formula, space group, functional, remark, result, experiment
tetragonal intermetallic NbTi3, "I4/mmm, No. 139", PBEsol+DMFT, -, calculated energy gap 0.00 eV, "NbTi3 (phase not stated): band gap = 0 eV (a metal, no gap)"
tetragonal calcium aluminum bismuth oxide Ca2AlBiO6, "I4/m, No. 87", DFT (PBEsol), without LO-TO splitting, highest-frequency Γ mode without LO–TO splitting 721 cm-1, -